Simulation summary

PBE+D3(BJ) gives a sheet of MoSeS in P-3m1 (4 layers) an ionization potential of 5.3 eV.

PBEsol predicts that a (110) slab of Al2CuCo in P4/mmm (10.1 Å thick film) (remark: doubtful) has a spin polarization near the Fermi level of -16.72 %.

PBE gives a lead-for-indium substitution (site 2 of 6) in ordered InP0.5As0.5 in P1 (1 in every 12 substituted) a length of lattice vector a of 4.313 Å, a b lattice parameter of 7.470 Å, a c of 11.40 Å, a mean distance between the dopant and its 4 nearest neighbours of 2.753 Å and a volume change per atom of 1.893 %.

revPBE predicts that a (100) slab of ordered AlP0.8As0.2 in I-4 (8.8 Å thick film) (remark: doubtful: it includes the strain energy of another functional's geometry) has a surface energy γ of 1.3 J/m2.

SCAN gives a niobium-for-tantalum substitution (6-fold site) in VTa2N3 in P-6 (doped with 25% niobium and biaxially strained by -2.25% in the (0001) plane) (remark: doubtful) a density of states within about 0.4 eV of the Fermi energy of 0.183 states/eV per atom.

MACE-MPA-0 (machine-learned potential) gives Nb2Ta4C2N in P1 a formation energy from the elements of -0.7 eV/atom.

PBE gives SnSi5Ge5C in Pm (remark: doubtful: it includes the strain energy of another functional's geometry) a formation energy from the elements of 0.2 eV/atom.

r²SCAN predicts that Sc2BC2 in Fmmm has a cell volume per atom of 12 Å^3/atom.

PET-OMat-S (machine-learned potential) predicts that a (11-20) slab of hexagonal TaB2 (4.6 Å thick film) has a surface energy γ of 2.7 J/m2.

PBEsol gives SiGe in Cmc21 a cell volume per atom of 21 Å^3/atom.

r²SCAN predicts that the (010) surface of GaAl2P2As in Imm2 (5.9 Å film) has an E_vac − E_CBM of 5.0 eV.

SevenNet-0 (machine-learned potential) predicts that a neutral oxygen vacancy in CdO in Fm-3m (supercell of 32 atoms, under oxygen-rich conditions) has a formation energy of 3.1 eV.

r²SCAN predicts that a (100) slab of LiZr in P4/nmm (9.0 Å thick film) (remark: doubtful: it includes the strain energy of another functional's geometry) has a surface energy γ of 1.2 J/m2.

PBEsol gives In4P3As in Amm2 a length of lattice vector a of 4.193 Å, a b lattice parameter of 8.384 Å and a c of 11.84 Å.

HSE06@PBE gives a sheet of WMoTe4 in Pmma (1 layer) a computed energy gap of 1.6 eV.

optB86b-vdW predicts that a two-dimensional (2D) nanosheet of NaGeI3 in P21/m (1 monolayer) has a computed energy gap of 2.8 eV.

LAK predicts that HfZr2N3 in P-3m1 has a density of states within about 0.4 eV of the Fermi energy of 0.309 states/eV per atom.

PBE gives the (010) surface of HfZr2TiN2 in Amm2 (7.7 Å film) a WF of 3.4 eV.

PBE predicts that the (100) surface of ScGaO3 in Pnma (8.1 Å film) has an ionization potential of 6.2 eV.

LDA gives a neutral gallium vacancy (site 2 of 3) in ordered In0.5Ga0.5N in Cm (supercell of 36 atoms) a net spin magnetic moment per cell of 2.924 Bohr magnetons and a largest local magnetic moment (spin contribution) of 0.731 Bohr magnetons.

revPBE+D3(BJ) gives Au2SrAs2 in P4/nmm (remark: doubtful: it includes the strain energy of another functional's geometry) a formation energy from the elements of -0.5 eV/atom.

rigid-ion Morse (force field) predicts that TiSiO4 in I41md (remark: doubtful: the cell and its end members may not have kept one structure) has a mixing energy relative to TiO2 and SiO2 in the P42/mnm structure of 55.86 meV per atom.

PBEsol predicts that a (11-20) slab of ordered PbS0.5Se0.5 in R-3m (6.5 Å thick film) (remark: doubtful: it includes the strain energy of another functional's geometry) has a surface energy γ of 0.6 J/m2.

PBE predicts that In6ZnGeN8 in P3m1 has a computed electronic gap between occupied and empty levels of 0.000 eV.

PBE+D3(BJ) predicts that ordered W0.5Mo0.5Se2 in Pmma has a length of lattice vector a of 12.74 Å, a b lattice parameter of 3.277 Å and a c of 5.677 Å.

PBEsol gives a (100) slab of MoWN in I-4m2 (4.2 Å thick film) a density of states within about 0.2 eV of the Fermi energy of 0.862 states/eV per atom.

HSE06 predicts that Ti3InO6 in R3 has a largest local magnetic moment (spin contribution) of 0.758 Bohr magnetons.

optB86b-vdW predicts that a two-dimensional (2D) nanosheet of TaHfSe4 in P2/m (1 monolayer) (remark: doubtful) has a density of states within about 0.2 eV of the Fermi energy of 0.392 states/eV per atom.

r²SCAN predicts that the (11-20) surface of Tl2VCS in P-6m2 (6.9 Å film) has a magnetization M of 0.2 μB per atom.

PBE predicts that a (11-20) slab of BeGeAs2 in P3m1 (5.7 Å thick film) (remark: doubtful: it includes the strain energy of another functional's geometry) has a surface energy γ of 0.6 J/m2.

LDA gives a two-dimensional (2D) nanosheet of NbSe2 in P63/mmc (N = 4 layers) a density of states within about 0.2 eV of the Fermi energy of 0.876 states/eV per atom.

In the lab, AlN (phase not stated) shows an electron affinity of 1.9 eV (clean surface, approximate). r2SCAN+D3(BJ) predicts that a (11-20) slab of layered hexagonal AlN (5.0 Å thick film) has an E_vac − E_CBM of 2.6 eV.